Calculated properties

We ran DFT-r2SCAN on V5P3N (P63/mcm) and found that its nearest neighbours (V–N) is 2.02 Å and its nearest neighbours (V–P) is 2.40 Å.
We ran r2SCAN+rVV10 on tellurium (R-3m) and found that its distance to the next valence band is 0.41 eV.